[r2SCAN-D4/SMD//B3LYP-D4 with 12 explicit outer waters] acid dissociation [Ni(C3H3O4)(H2O)4]⁺ ⇌ [Ni(C3H2O4)(H2O)4] + H⁺ in water, ligand, in any protonation state: malonate (remark: the same calculation in ωB97M-V/SMD missed its lab check; the method's mean absolute error on like measurements is 2.6 log units): acid ionization constant (pK_a) at 25 °C = 2.2
[r2SCAN ΔSCF on r2SCAN+rVV10 geometries] adsorbate-free Mo (110) facet, C atom (bonded to H and 2 C, and to 2 Mo of the surface; one of 2 alike) of intact adsorbed Mo(C6H6)2, coverage = 0.89/nm2 (remark: not checked against measurements; partly dissociated, with a bond stretched by over 18%; at best metastable, as a reacted form is lower): core-level C 1s binding-energy shift (relative to C bonded to H, 2 C and Mo in gaseous Mo(C6H6)2, after adding the adsorbate-free surface's work function) = -1.12 eV, initial-state part of the C 1s shift (relative to C bonded to H, 2 C and Mo in gaseous Mo(C6H6)2, after adding the adsorbate-free surface's work function) = 1.44 eV, final-state (screening) part of the C 1s shift (relative to C bonded to H, 2 C and Mo in gaseous Mo(C6H6)2, after adding the adsorbate-free surface's work function) = -2.56 eV
[ωB97M-V//r2SCAN+rVV10 with a CCSD(T) cluster correction] mono-H-terminated Si(111), one H per top-layer Si, etch step (*Si)3SiH + HF(g) + H2O(g) → (*Si)2SiHF + *SiH + H2O(g) (HF breaking the Si-Si back bond, with H2O as the proton's relay), 1.15 nm² slab cell (remark: r2SCAN+rVV10 missed its lab check on barriers): intrinsic activation energy (relative to the adsorbed reactant) = 2.50 eV, transition-state energy relative to the separated reactants = 1.93 eV, barrier for the reverse step, starting from the adsorbed products = 2.32 eV
[ωB97X-D3(BJ)] gaseous InF, name: indium monofluoride: zero point energy (ZPE) = 0.033 eV, ωe = 533 cm⁻¹
[B2GP-PLYP-D3(BJ)//ωB97X-D3(BJ)] electron-impact fragmentation of SiHI2 gas into the cation SiHI⁺ and the atomic anion I⁻ (remark: not checked against measurements): thermochemical threshold Eth(0 K) = 7.70 eV
[HSE06 on r2SCAN geometries] amorphous phase of In-Ga-Zn-O with 4:2:3 cation stoichiometry, O atom (bonded to 3 In and 1 Zn; 3.64 Å from the defect) at an O vacancy holding two H (charge +2; as one H on metal and a hydroxyl; the missing O was bonded to 3 In; nearest metals In at 2.1 Å, In at 2.5 Å, Zn at 2.8 Å, In at 2.9 Å and Zn at 3.4 Å) (remark: such values missed their lab check; a learned potential made the glass): ¹⁷O NMR quadrupolar coupling parameter C_Q = 1.93 MHz
[r2SCAN+rVV10] Be and Sn co-doped wurtzite AlN (12.5% and 12.5% of cation sites, respectively), fully relaxed, single Al36Be6Sn6N48 SQS, single domain (remark: not checked against measurements): piezoelectric stress coefficient e33 = 1.55 C m⁻², piezoelectric stress coefficient e31 = -0.59 C m⁻², piezoelectric stress coefficient e15 = -0.30 C m⁻², piezoelectric modulus e31,f of a laterally clamped film = -1.08 C m⁻²
[TASK on r2SCAN geometries] Ga-site-doped InGaZnO4 (R3m, Al/(Al + Ga) = 4 at.%, N_Al = 4.9×10²⁰ cm⁻³), Ga and Zn on separate crystal planes, periodically arranged neutral dopants, cell fixed to the undoped r2SCAN one, spin-orbit interaction omitted (remark: not checked against measurements): shift of the valence band maximum on doping, referenced to the host atomic cores = -0.008 eV, spectral weight retained by the valence band edge = 100 %, Al contribution to the valence band maximum = 0.0 %, doping-induced conduction band edge shift (aligned at the host cores) = 0.017 eV, spectral weight retained by the conduction band edge = 100 %, CBM weight on Al = 0.3 %
[r2SCAN+rVV10] a-Al2O3 with an OH site density of 7.2 sites/nm², reaction O-[C4H12NSi]* + WF6 → O-WF5* + [C4H12NSi]F at a full inhibitor layer of bis(dimethylamino)dimethylsilane (bound by SiMe2(NMe2)2 + H* → SiC4H12N* + C2H7N; 1.8 per nm²), in-plane cell area 1.11 nm² (remark: not checked against measurements; an unconfirmed saddle; one patch of a glass that a learned potential made; the slab has a lower form): transition-state energy relative to the separated reactants = 0.78 eV, Ea from the adsorbed state = 1.16 eV
[r2SCAN] amorphous phase of In-Ga-Zn-O with 3:1:2 cation stoichiometry, In atom (neighbours O at 2.07, 2.11, 2.15, 2.19, 2.28 and 2.54 Å; nearest metal Ga at 3.12 Å; 5.23 Å from the defect) at an O vacancy (charge +1; the missing O was bonded to 3 In; nearest metals In at 2.1 Å, In at 2.3 Å, In at 3.0 Å, Zn at 3.4 Å and Zn at 3.4 Å) (remark: not checked against measurements; a learned potential made the glass; it may ionize in a larger cell; this method's Ga and In couplings were 30 to 70% too small in two measured radicals; the isotropic part lacks core polarization; this form is never the stable one in HSE06): isotropic ¹¹⁵In HFCC = 90.6 MHz, ¹¹⁵In hyperfine coupling tensor principal component (smallest in magnitude) = 89.2 MHz, principal value of A(¹¹⁵In) with the second-largest magnitude = 89.8 MHz, ¹¹⁵In hyperfine coupling tensor principal component (largest in magnitude) = 92.8 MHz
[r2SCAN+rVV10] α-cristobalite SiO2(101) bearing 4.9 single silanols per nm², after substitution of 1.2 OH per nm² by F, reaction OH(surface) + HF(g) → F(surface) + H2O(g), 1.63 nm² slab cell (remark: not checked against measurements): mean differential reaction energy over the range from zero to this coverage = -0.35 eV, mean ΔE_rxn from 0.6 nm⁻² up to this coverage = -0.35 eV
[LDA] Mg-substituted rutile TiO2 (8-f.u. supercell, 1 Mg_Ti, 1 oxygen vacancy), most stable candidate in the search, (101) layer of P1 symmetry locked in plane to the SnO2 lattice, rutile prototype axes (remark: not checked against measurements; for one orientation of the dopants): unit cell parameter a = 4.693 Å, length of lattice vector b = 4.725 Å, length of lattice vector c = 2.929 Å, volume per formula unit = 32.39 Å³, maximum angular distortion of the unit cell from 90° = 3.9 deg
[PBE0-D3(BJ)//ωB97X-D3(BJ)] the gas-phase addition MoO2Br2 + CH4 → Mo(CH3O)(OH)Br2 (remark: not checked against measurements): enthalpy of reaction at 298 K = 95.5 kJ/mol
[scalar-relativistic r2SCAN] isolated neutral In–Lu diatomic system, lowest electronic state found, positive when Lu carries the partial positive charge: dipole moment at R = 1.5 Å = 4.14 D, dipole moment at R = 1.6 Å = 3.82 D, dipole moment at R = 1.8 Å = 3.42 D, dipole moment at R = 2 Å = 1.01 D, dipole moment at R = 2.2 Å = 1.31 D, dipole moment at R = 2.4 Å = 1.64 D
[HSE06 (partly with r2SCAN force constants) + T-matrix and Boltzmann transport] 3C-SiC (F-43m), S on C's site, charge +2, no free-carrier scattering, 1e20 defects/cm³ (remark: the same calculation in r2SCAN missed its lab check on dopants that give free carriers; the defect's scattering is probably a little low; may not be converged in the phonon mesh): lattice thermal conductivity at 300 K with a boundary scattering length of 20 nm = 31.9 W/m·K, lattice thermal conductivity at 300 K with a boundary scattering length of 100 nm = 76.2 W/m·K, lattice thermal conductivity at 300 K with a boundary scattering length of 1000 nm = 158 W/m·K
[optB88-vdW//r2SCAN+rVV10] Cu2O(100) with 5.6 bridging OH per nm² (a model of copper's native oxide), reaction C4H9S* + H2 → BuSH + H* at a full inhibitor layer of butanethiol (bound by BuSH + OH* → C4H9S* + H2O; 5.6 per nm²), 1.43 nm² cell (remark: r2SCAN+rVV10 missed its lab check on layers' densities and losses): energy of the adsorbed products relative to the separated reactants = 1.24 eV, energy of the separated products relative to the separated reactants = 1.64 eV, desorption energy of the gaseous by-product = 0.40 eV
[LAK on r2SCAN geometries] amorphous InGaZnO4, O atom (neighbours Ga at 1.98 Å (which has 5 O), Zn at 2.01 Å (3 O), In at 2.23 Å (6 O), In at 2.23 Å (6 O); 3.23 Å from the defect) at an O vacancy (charge +1; the missing O was bonded to 1 Ga and 3 Zn; nearest metals Zn at 1.8 Å, Zn at 1.9 Å, Zn at 2.6 Å, Ga at 3.0 Å and In at 3.4 Å) (remark: not checked against measurements; a learned potential made the glass; this form is never the stable one in HSE06): ¹⁷O isotropic hfcc = -21.0 MHz, oxygen-17 principal hyperfine parameter A of smallest magnitude = -14.1 MHz, principal value of A(¹⁷O) with the second-largest magnitude = -14.3 MHz, ¹⁷O hyperfine coupling Azz (largest-magnitude principal value) = -34.6 MHz
[r2SCAN] tungsten hemicarbide (P-31m, trigonal), silver diffusion by exchange with a vacancy, replacing tungsten, with a tungsten-site vacancy as its partner (remark: not checked against measurements): solute–vacancy binding energy (positive = attractive) = 0.39 eV
[TASK on r2SCAN geometries] zinc-blende SiC (3C, F-43m) containing 7.6×10²⁰ B atoms/cm³ in place of 1.56% of the C atoms, neutral dopants in a periodic supercell, undoped r2SCAN lattice parameters, without SOC (remark: not checked against measurements; its carriers are neither clearly free nor bound): net magnetic moment per dopant = 0.96 μB, B local moment = 0.15 μB, magnetic moment μNN on the neighbors of B = 0.08 μB
[rev-vdW-DF2] CH3C(C)CHC(CH3)CO* → CH3C(C)CHCCH3* + CO* on Ru(0001) (remark: this method missed its lab check): activation energy from the adsorbed reactant = 1.04 eV
[r2SCAN] Pca2_1 HfO2:(La,Al) with 3.12% La and 3.12% Al on the cation sublattice and 1.56% charge-compensating V_O on the O sublattice, stress-free, single Hf30LaAlO63 special quasirandom structure, collective polarization reversal through the nonpolar tetragonal intermediate (remark: not checked against measurements; the tetragonal structure is distorted): polarization reversal barrier = 50.5 meV per formula unit, energy of the polarization-reversed state with respect to the starting state, for a fixed dopant arrangement = 22.6 meV per formula unit, spontaneous polarization Ps (half the switched charge along c) = 46.7 μC/cm2
[rev-vdW-DF2] Al(CH3CH(CH2)CH3)2I adsorbed on Al-terminated γ-TiAl(110) (remark: this method missed its lab check on binding energies; some starts fell apart, so it may be short-lived): adsorption free energy in the harmonic approximation at 200 °C and 10 Pa = -0.05 eV, adsorption free energy in the harmonic approximation at 300 °C and 10 Pa = 0.25 eV, adsorption free energy in the harmonic approximation at 400 °C and 10 Pa = 0.55 eV
[B2GP-PLYP-D3(BJ)//ωB97X-D3(BJ)] the gas-phase dissociative electron attachment e⁻ + TiOCl → TiCl + O⁻ (remark: not checked against measurements): thermochemical threshold Eth(0 K) = 5.78 eV
[ωB97M-V//r2SCAN+rVV10] bixbyite-structure In2O3(111) fluorinated to 3.4 F per nm², reaction In* + 3 F* + 2 HBr(g) → In vacancy + InFBr2(g) + 2 HF(g) at a top In atom (originally bonded to 3 O and 3 F), 1.78 nm² slab cell (remark: r2SCAN+rVV10 missed its lab check on which materials etch): ΔE_overall per atom removed = 4.93 eV